First-principles data

ZrO$_{2}$:Y,Nb (3.12 and 3.12 cat%, respectively) in the monoclinic P21/c phase (fully relaxed, single Zr$_{30}$YNbO$_{64}$ SQS) was studied in HSE06 on r2SCAN+rVV10 geometries (remark: not checked against measurements), where its energy relative to the polar Pca21 phase equals -58.1 meV per formula unit. Within harmonic transition-state theory on rev-vdW-DF2, cyclo[C(CH$_{2}$CH$_{3}$)CH$_{2}$CH$_{2}$CH$_{2}$CH]* → cyclo[C(CH$_{2}$CH$_{3}$)CH$_{2}$CH$_{2}$CHCH]* + H* on the Si-terminated (111) surface of CoSi$_{2}$ (remark: this method missed its lab check on barriers) is found to have a log10 of the forward rate constant in s⁻¹ (200 °C) of 4.9, a log10 of the forward rate constant in s⁻¹ (300 °C) of 6.2, a log10 of the forward rate constant in s⁻¹ (400 °C) of 7.1, a log10 of the backward rate constant in s⁻¹ (300 °C, per site at unit coverages) of 5.2 and a log10 of the reaction probability per collision from the gas (300 °C) of -4.8. Within r2SCAN+rVV10, the reaction BCl3(g) → BCl2* + Cl* (dissociative adsorption) at neighbouring atoms of two dimers in one row (bare Si and bare Si) on otherwise H-passivated Si(001)-2×1 surface (surface supercell of 2.36 nm²) (remark: not checked against measurements) is found to have a reaction energy (from the separated reactants to the product) of -2.56 eV. the reaction CH3NCCH2* → CH2CNCH2* + H* on Al-terminated RuAl(100) was studied in rev-vdW-DF2 (remark: not checked against measurements), where its reaction energy (each species adsorbed separately) equals 0.21 eV. the reaction Ir(acac)2* → Ir(CH3C(O)CHC(CH2)O)(acac)* + H* on Si-terminated IrSi(011) (axes b < a < c) (acac: acetylacetonate) was studied in harmonic transition-state theory on rev-vdW-DF2 (remark: this method missed its lab check on barriers), where its log10 of the forward rate constant in s⁻¹ (200 °C) equals 7.6, its log10 of the forward rate constant in s⁻¹ (300 °C) equals 8.3, its log10 of the forward rate constant in s⁻¹ (400 °C) equals 8.8 and its log10 of the backward rate constant in s⁻¹ (300 °C, per site at unit coverages) equals 8.7. Within harmonic transition-state theory on r2SCAN+rVV10//rev-vdW-DF2, cleavage of a bond to I in SiI$_{3}$N(C(CH$_{3}$)(NCH$_{3}$))(CH$_{3}$)* forming SiI$_{2}$N(C(CH$_{3}$)(NCH$_{3}$))(CH$_{3}$)* and I* on CsCl-type RuSi(110) terminated by a mixed Ru/Si layer (remark: the same calculation in rev-vdW-DF2 missed its lab check on barriers; a lower, chelated state may have been missed) is found to have a log10 of the forward rate constant in s⁻¹ (200 °C) of 10.0, a log10 of the forward rate constant in s⁻¹ (300 °C) of 10.5 and a log10 of the forward rate constant in s⁻¹ (400 °C) of 10.8. dissociation of adsorbed Co(CH$_{3}$CH(CH$_{3}$)NCHCNCH(CH$_{3}$)CH$_{3}$) into adsorbed Co and adsorbed CH$_{3}$CH(CH$_{3}$)NCHCNCH(CH$_{3}$)CH$_{3}$ on Co/Si-terminated CoSi(100) was studied in rev-vdW-DF2, where its Co-C distance in the transition state (breaking bond) equals 3.60 Å, its magnitude of the transition state's imaginary frequency (rigid slab) equals 36 cm-1, its net Bader charge on the adsorbate in the transition state equals -1.38 e and its zero-point correction to the forward barrier equals -0.01 eV. Within transition-state theory with Eckart tunneling on PBE0-D3(BJ)//ωB97X-D3(BJ), the gas-phase protolysis IrCp(CO)2 + N2H4 → Ir(NH2NH)(CO)2 + CpH (remark: the same calculation in ωB97M-V missed its lab check on rates) is found to have a log10 of the rate constant in cm³ molecule⁻¹ s⁻¹ (100 °C, high-pressure limit) of -28.6, a log10 of the rate constant in cm³ molecule⁻¹ s⁻¹ (200 °C, high-pressure limit) of -25.6, a log10 of the rate constant in cm³ molecule⁻¹ s⁻¹ (300 °C, high-pressure limit) of -23.7 and a log10 of the rate constant in cm³ molecule⁻¹ s⁻¹ (400 °C, high-pressure limit) of -22.3. gaseous MoH5⁺ (rearranged, cation of: molybdenum pentahydride) was studied in ωB97M-V//ωB97X-D3(BJ), where its ground-state spin multiplicity equals 3. the electron-impact fragmentation of AsOBr3 gas into the cation AsBr3⁺ and the atomic anion O⁻ was studied in B2GP-PLYP-D3(BJ)//ωB97X-D3(BJ) (remark: not checked against measurements), where its thermochemical threshold energy at 0 K equals 11.35 eV. $\mathrm{O_{i}}$ in Os$_{2}$Al$_{3}$ (I4/mmm) was studied in DFT-r2SCAN (remark: not checked against measurements), where its formation energy relative to that of O's most stable site (extreme Os-rich limit, where a native defect costs no energy) equals 0.17 eV, its formation energy relative to that of O's most stable site (extreme Al-rich limit, where a native defect costs no energy) equals 1.74 eV and its formation energy relative to that of O's most stable site (chemical potentials midway between their two extremes) equals 0.96 eV. Within HSE06-D3(BJ)//r2SCAN+rVV10, the reaction O-H* + (O)2Hf(NEtMe)2* → (O)3Hf(NEtMe)* + HNEtMe (later ligand exchange; following O-H* + Hf(NEtMe)4 → O-Hf(NEtMe)3* + HNEtMe and then O-H* + O-Hf(NEtMe)3* → (O)2Hf(NEtMe)2* + HNEtMe; the grafted Hf is bonded to three O of the surface) on hydroxylated m-HfO$_{2}$($\bar{1}$11) with 2.3 terminal and 2.3 bridging OH groups per nm² (surface supercell of 1.31 nm²) (remark: r2SCAN+rVV10 missed its lab check on barriers; a lower path may exist) is found to have an activation barrier of 1.21 eV, a reverse barrier (from the adsorbed products) of 0.46 eV and an overall barrier (largest rise from any state to a later one, desorption included) of 2.59 eV.